Calculated properties

Ba3Sb4O (P2_1/c), 121Sb Mössbauer spectroscopy; r2SCAN+rVV10; ⟨δ⟩ relative to InSb: -0.84 mm/s
LaIrPdSb2 (P4/nmm), 121Sb Mössbauer spectroscopy; r2SCAN; ⟨δ⟩ relative to InSb: 1.97 mm/s
Mg2NbPt3Sb3 (Cc), 121Sb Mössbauer spectrum; r2SCAN; ⟨δ⟩ relative to InSb: 1.90 mm/s
MgCoSb (R-3m), 121Sb Mössbauer spectroscopy; r2SCAN; ⟨δ⟩ relative to InSb: 2.17 mm/s
FrSb2Te4 (P-1), 121Sb Mössbauer spectroscopy; r2SCAN+rVV10; ⟨δ⟩ relative to InSb: -4.85 mm/s
HfZrGe2Sb2 (P4mm), 121Sb Mössbauer spectroscopy; r2SCAN; ⟨δ⟩ relative to InSb: 0.42 mm/s
ScMnSb2 (P4/nmm), 121Sb Mössbauer spectroscopy; r2SCAN; ⟨δ⟩ relative to InSb: 0.10 mm/s
ordered La4Sb2.5As0.5 (I-4), 121Sb Mössbauer spectroscopy; r2SCAN+rVV10; ⟨δ⟩ relative to InSb: 1.28 mm/s
Rb2SrTlSb2 (Pmc2_1), 121Sb Mössbauer spectroscopy; r2SCAN+rVV10; ⟨δ⟩ relative to InSb: 0.14 mm/s
La3Pd4Sb4 (Immm), 121Sb Mössbauer spectroscopy; r2SCAN; ⟨δ⟩ relative to InSb: 1.62 mm/s
Ca2Rh4PdSb3 (P-4m2), 121Sb Mössbauer spectrum; r2SCAN; ⟨δ⟩ relative to InSb: 1.79 mm/s
BaIn2Sb4 (Pnma), 121Sb Mössbauer spectroscopy; r2SCAN+rVV10; ⟨δ⟩ relative to InSb: -0.81 mm/s
La2MgSb4 (P-4m2), 121Sb Mössbauer spectroscopy; r2SCAN+rVV10; ⟨δ⟩ relative to InSb: 0.07 mm/s
RbK3Ag2Sb2 (Pm), 121Sb Mössbauer spectrum; r2SCAN+rVV10; ⟨δ⟩ relative to InSb: 1.11 mm/s
Sr2AgAuSb2 (P-6m2), 121Sb Mössbauer spectroscopy; r2SCAN+rVV10; ⟨δ⟩ relative to InSb: 1.53 mm/s
Sn5BiSb4 (I4/mmm), 121Sb Mössbauer spectroscopy; r2SCAN+rVV10; ⟨δ⟩ relative to InSb: -1.38 mm/s
TaSb3O8 (P1), 121Sb Mössbauer spectroscopy; r2SCAN; ⟨δ⟩ relative to InSb: -1.08 mm/s
Cs4Sb2Se5 (Cm), 121Sb Mössbauer spectrum; r2SCAN+rVV10; ⟨δ⟩ relative to InSb: -2.47 mm/s
MgPd2Sb2 (Pmmn), 121Sb Mössbauer spectroscopy; r2SCAN; ⟨δ⟩ relative to InSb: -1.12 mm/s
ZrTi3C2Sb2 (P3m1), 121Sb Mössbauer spectroscopy; r2SCAN; ⟨δ⟩ relative to InSb: -0.02 mm/s
LaAu3Sb2 (P-1), 121Sb Mössbauer spectrum; r2SCAN; ⟨δ⟩ relative to InSb: -0.48 mm/s
AlSn4Sb5 (R3m), 121Sb Mössbauer spectroscopy; r2SCAN+rVV10; ⟨δ⟩ relative to InSb: -0.54 mm/s
SrPd3Sb2 (C2/m), 121Sb Mössbauer spectroscopy; r2SCAN; ⟨δ⟩ relative to InSb: 1.31 mm/s
Sb4As2Se3 (C2/m), 121Sb Mössbauer spectroscopy; r2SCAN+rVV10; ⟨δ⟩ relative to InSb: -5.40 mm/s